monoclinic K₄ZnNiSe₄ in C2/m / SevenNet-l3i5 (machine-learned potential) (remark: doubtful: the cell and its end members may not have kept one structure) / mixing energy relative to K₂NiSe₂ and K₂ZnSe₂ in the Immm structure: 5.984 meV atom⁻¹